Calculated properties

- dissociation of adsorbed AlClI into AlCl* and I* on Al-terminated θ-CuAl$_2$(001): rev-vdW-DF2 (remark: the saddle has no imaginary mode on a rigid slab) stretched Al-I bond length in the TS geometry (bond breaking) 4.01 Å, Q$_{ads}$^TS (Bader, net) -0.60 e, zero-point energy contribution to the forward activation barrier -0.01 eV
- *AlI → *Al + *I on the mixed Al/Co-terminated CoAl(110) surface: rev-vdW-DF2 (remark: an earlier saddle may be higher) stretched Al-I bond length in the TS geometry (bond breaking) 3.96 Å, magnitude of the imaginary vibrational wavenumber at the saddle point, slab kept rigid 23 1/cm, Q$_{ads}$^TS (Bader, net) 0.41 e, zero-point energy contribution to the forward activation barrier -0.01 eV
- reaction Al(MeCp)I2* → Al(MeCp)I* + I* on Al/Sc-terminated Al3Sc(111): rev-vdW-DF2 stretched Al-I bond length in the TS geometry (bond breaking) 3.19 Å, magnitude of the imaginary vibrational wavenumber at the saddle point, slab kept rigid 11 1/cm, Q$_{ads}$^TS (Bader, net) -1.00 e, zero-point energy contribution to the forward activation barrier -0.01 eV
- the reaction Al(CH3CH(CH2)CH3)3I* → Al(CH3CH(CH2)CH3)3* + I* on Al-terminated γ-TiAl(110): rev-vdW-DF2 stretched Al-I bond length in the TS geometry (bond breaking) 3.92 Å, magnitude of the imaginary vibrational wavenumber at the saddle point, slab kept rigid 27 1/cm, Q$_{ads}$^TS (Bader, net) -0.84 e, zero-point energy contribution to the forward activation barrier 0.00 eV
- decomposition of adsorbed Al(CH$_3$CH(CH$_2$)CH$_3$)I2 to surface-bound Al(CH$_3$CH(CH$_2$)CH$_3$)I and one I adatom on the Al-terminated (110) surface of Al$_3$Ti: rev-vdW-DF2 stretched Al-I bond length in the TS geometry (bond breaking) 3.26 Å, magnitude of the imaginary vibrational wavenumber at the saddle point, slab kept rigid 21 1/cm, Q$_{ads}$^TS (Bader, net) -1.14 e, zero-point energy contribution to the forward activation barrier 0.00 eV
- the reaction AlHI* → AlH* + I* on Mo(110): rev-vdW-DF2 stretched Al-I bond length in the TS geometry (bond breaking) 3.50 Å, magnitude of the imaginary vibrational wavenumber at the saddle point, slab kept rigid 53 1/cm, Q$_{ads}$^TS (Bader, net) -0.25 e, zero-point energy contribution to the forward activation barrier 0.00 eV
- the reaction Al(N(CH3)2)3I* → Al(N(CH3)2)3* + I* on Al-terminated Al3Ta(110): rev-vdW-DF2 stretched Al-I bond length in the TS geometry (bond breaking) 3.35 Å, magnitude of the imaginary vibrational wavenumber at the saddle point, slab kept rigid 40 1/cm, Q$_{ads}$^TS (Bader, net) -1.16 e, zero-point energy contribution to the forward activation barrier -0.03 eV
- the reaction AlCl2I* → AlCl2* + I* on Al/Ir-terminated IrAl(110): rev-vdW-DF2 stretched Al-I bond length in the TS geometry (bond breaking) 3.17 Å, magnitude of the imaginary vibrational wavenumber at the saddle point, slab kept rigid 1 1/cm, Q$_{ads}$^TS (Bader, net) 0.28 e, zero-point energy contribution to the forward activation barrier 0.00 eV
- AlH$_2$I* dissociation to AlH$_2$* + I* on the RhAl(110) surface exposing both Al and Rh: rev-vdW-DF2 (remark: the barrier may be far too high, as the path may not begin at the reactant's lowest pose; the saddle is mainly another motion than the bond's breaking) stretched Al-I bond length in the TS geometry (bond breaking) 2.54 Å, magnitude of the imaginary vibrational wavenumber at the saddle point, slab kept rigid 41 1/cm, Q$_{ads}$^TS (Bader, net) 0.30 e, zero-point energy contribution to the forward activation barrier 0.01 eV